DFT results

CoSb2Y (space group P4/nmm, #129) was studied in DFT (PBEsol), where its heat of formation equals -0.65 eV/atom.
Tl2Cu2HfSe4 (space group C2/m) was studied in DFT (r2SCAN), where its heat of formation equals -0.77 eV/atom.
Within hybrid DFT (HSE06), Ta3NbO8F4 (space group Pmm2) is found to have a heat of formation of -3.11 eV/atom.
SSeTa (space group Cm, #8) was studied in DFT-LDA (remark: doubtful: it includes the strain energy of another functional's geometry), where its heat of formation equals -0.97 eV/atom.
Within DFT (r2SCAN), B4CoNi3 (space group Cm, #8) is found to have a heat of formation of -0.26 eV/atom.
RuRhNi2 (space group I-4m2) was studied in r²SCAN+rVV10, where its heat of formation equals 0.07 eV/atom.
Hf2Te6Ti (space group C2/m, #12) was studied in optB88-vdW (remark: doubtful: it includes the strain energy of another functional's geometry), where its heat of formation equals -0.80 eV/atom.
Within hybrid DFT (HSE06), BaFeO5Sr2 (space group Immm, #71) (remark: doubtful: it includes the strain energy of another functional's geometry) is found to have a heat of formation of -2.32 eV/atom.
ordered AlP0.25As0.75 (space group P3m1, #156) was studied in WC (remark: doubtful: it includes the strain energy of another functional's geometry), where its heat of formation equals -0.48 eV/atom.
As2LaPd2Sr (space group Imm2, #44) was studied in hybrid DFT (HSE06), where its heat of formation equals -1.32 eV/atom.
CdMgTe5Zn3 (space group R3m, #160) was studied in DFT (PBEsol), where its heat of formation equals -0.46 eV/atom.
BrI2Na3 (space group I4/mmm, #139) was studied in r²SCAN-L (remark: doubtful: it includes the strain energy of another functional's geometry), where its heat of formation equals -1.63 eV/atom.
As4Nb3Se4Ta (space group C2, #5) was studied in DFT (PBEsol), where its heat of formation equals -0.64 eV/atom.
Within GAM, OSrY (space group C2/m, #12) (remark: doubtful: it includes the strain energy of another functional's geometry) is found to have a heat of formation of -1.66 eV/atom.
Ba3PdSr2 (space group Immm, #71) was studied in DFT (PBEsol), where its heat of formation equals -0.19 eV/atom.
HgSe3Zn2 (space group Cc, #9) was studied in DFT-LDA (remark: doubtful: it includes the strain energy of another functional's geometry), where its heat of formation equals -0.44 eV/atom.
Within OFR2, NbSnZr (space group I4/mmm, #139) (remark: doubtful: it includes the strain energy of another functional's geometry) is found to have a heat of formation of -0.44 eV/atom.
Within BLYP, ZnCd7S8 (space group Cm) (remark: doubtful: it includes the strain energy of another functional's geometry) is found to have a heat of formation of -0.72 eV/atom.
6H-BaRuO3 (space group P63/mmc) was studied in TM (remark: doubtful: it includes the strain energy of another functional's geometry), where its heat of formation equals -1.93 eV/atom.
Within MS-B86bl, NiV (space group P4/mmm, #123) (remark: doubtful: it includes the strain energy of another functional's geometry) is found to have a heat of formation of -0.22 eV/atom.
Within rev-vdW-DF2, a two-dimensional crystal of HfNb2S8Ta (space group C2/m, #12) (1 layer thick) (remark: doubtful: it includes the strain energy of another functional's geometry) is found to have a heat of formation of -1.28 eV/atom.
Experiment gives Al2BaO4 (P63) a formation enthalpy of -557.88 kcal/mol, or -3.456 eV/atom (298 K). Within hybrid DFT (HSE06), Al2BaO4 (space group P21/m, #11) is found to have a heat of formation of -3.07 eV/atom.
Within DFT (PBEsol), Ba2IrPdIn4 (space group Amm2) is found to have a heat of formation of -0.50 eV/atom.
Within r²SCAN+rVV10, CsSe2TeTl (space group C2/m, #12) is found to have a heat of formation of -0.63 eV/atom.